Calculated properties

the rhombohedral AgSnBi (101̄1) surface (space group R3̄m) (11.5-Å-thick slab) was studied in SG4, where its work function equals 4.19 eV.
Within DFT-r2SCAN, the hexagonal MgScCu₂ (101̄0) surface (space group P6₃/mmc) (7.6-Å-thick slab) is found to have a work function of 3.79 eV.
Within DFT-HSE06, the CrB-type niobium monoboride (1 0 0) surface (space group Cmcm) (4.9-Å-thick slab) is found to have a work function of 3.84 eV. When NbB (Cmcm) is measured, the work function is 3.58 eV (extrapolated to 0 K from linear high-temperature dependence).
Within HSEsol, the orthorhombic LaRh₂Zn₅ (0 1 0) surface (space group Immm) (3.7-Å-thick slab) is found to have a work function of 3.89 eV.
Within TM, the rhombohedral SrMg₂Cu₂Sn₂ (101̄1) surface (space group R3̄m) (11.5-Å-thick slab) is found to have a work function of 4.12 eV.
The (101) surface of Mg4HfAg5 (space group P4/mmm) (6.3 Å film) was studied in DFT-HSE06, where its work function equals 3.72 eV.
Within DFT-r2SCAN, the (10-10) surface of HfV2B6 (space group P6/mmm) (18.2 Å film) is found to have a work function of 5.36 eV.
Within HISS, a (101̄0)-cut slab of Ca₃Mg₃In₂Ga (approximately 14 Å thick, indexed in the ordered unit cell, with Li on the outermost Ca sites) is found to have a work function of 3.51 eV.
Within DFT-r2SCAN, a (100) film of BaAgSb (about 7 Å thick (on the ordered crystal's own axes), with Li for the outermost Ag) is found to have a work function of 3.14 eV.
The (100) surface of Cu5Zn2Al (space group I4/mmm) (9.3 Å film) was studied in HSE12s, where its work function equals 4.37 eV.
The (010) surface of Sc3CoAg2 (space group Cmmm) (20.5 Å film) was studied in DFT-HSE06, where its work function equals 3.37 eV.
the hexagonal HgP₂ (112̄0) surface (space group P6₃/mmc) (6.6-Å-thick slab) was studied in DFT-HSE06 (remark: doubtful: this k-mesh is coarse for a metal), where its work function equals 5.09 eV.
Within DFT-PBEsol, the orthorhombic Ir₃Co (1 0 0) surface (space group Imm2) (4.0-Å-thick slab) is found to have a work function of 5.00 eV.
A (001) film of Mg6Pt5Ag (about 14 Å thick ({101} on the underlying tetragonal axes)) was studied in MS0, where its work function equals 4.30 eV.
the tetragonal La₅Zn₄Al (1 1 0) surface (space group P4/mmm) (10.4-Å-thick slab) was studied in DFT-PBEsol, where its work function equals 2.90 eV.
the tetragonal PtCu₆ (1 0 1) surface (space group I4/mmm) (8.0-Å-thick slab) was studied in DFT-HSE06, where its work function equals 4.44 eV.